DFT results

r2SCAN+rVV10 with HSE06 band edges predicts that Sb₂Te₂Se(0001) deposited on GaAs(111)A, coincidence cell 2 has a valence band offset (Sb₂Te₂Se relative to GaAs) of -0.361 eV.
r2SCAN+rVV10 predicts that F-43m GaAs(111)B on P63mc CdS(10-10) has a W_sep of 1.05 J m-2, a minimum interfacial distance of 2.34 Å and a dipole potential step across the interface of -0.574 eV.